gas-phase dissociation SiMe3(NiPr2)⁺ → SiMe3 + NiPr2⁺ (rearranged)
functional: ωB97M-V//ωB97X-D3(BJ)
remark: not checked against measurements
reaction energy for dissociation at 0 K: 1.87 eV

wurtzite beryllia, As(O) center
functional: HSE06
remark: not checked against measurements
zero-phonon line (ZPL) for electron capture at q = 0: 4.93 eV
Franck-Condon shift d_FC for capture of an electron by a center of charge 0: 1.17 eV
average phonon energy for electron capture in charge state 0: 109 meV
Huang–Rhys factor S (lower bound, electron capture, q = 0): 10.7
classical activation energy for non-radiative electron capture by a centre of charge 0: 3.01 eV
free-to-bound emission peak (radiative electron capture, initial q = 0): 3.76 eV

gas-phase dissociative ionization e⁻ + Mg(OH)(OMe) → Mg(OH)⁺ + OCH3 + 2 e⁻
functional: ωB97M-V//ωB97X-D3(BJ)
remark: not checked against measurements
thermodynamic threshold energy at 0 K: 11.39 eV

amorphous In-Ga-Zn-O (In:Ga:Zn = 2:2:1), O atom (bonded to 1 In, 1 Ga and 2 Zn at 1.87 to 2.21 Å), defect-free, quenched sample 1
functional: HSE06 on r2SCAN geometries
remark: such values missed their lab check; a learned potential made the glass
electric quadrupole coupling constant C_Q of the O-17 nucleus: 3.51 MHz

surface reaction CCCCC(a) → CCC(a) + C2(a) over Ni-terminated Ni₂Si(100) (δ phase, axes b < a < c)
functional: rev-vdW-DF2
remark: this method missed its lab check; the surface itself rearranges
transition-state energy relative to the adsorbed reactant: 1.47 eV

a bilayer of WSSe (S-W-Se from the bottom) on MoSSe (Se-Mo-S from the bottom) midway between AbA BcB and AbA CaC stacking, sites lettered from the bottom, anions in capitals, strained to a common lattice
functional: rev-vdW-DF2
remark: not checked against measurements; sensitive to the choice of valence shells
energy measured from that of the AbA BcB registry: 16.61 meV per unit cell
spacing of the atomic planes bounding the van der Waals gap: 3.109 Å

rutile TiO2 with 2 Ga for Ti and 1 O vacancy in 8 formula units, lowest arrangement found, (110) film at 0% biaxial strain, space group Cm
functional: DD-PBE0 on r2SCAN+rVV10 geometries
remark: not checked against measurements; for one orientation of the dopants
calculated band gap: 3.54 eV

cyclo[CH(O)CHCHCHCHCH]* → C₆H₆* + O* on Ir(211)
functional: rev-vdW-DF2
remark: this method missed its lab check
transition-state energy relative to the adsorbed reactant: 0.95 eV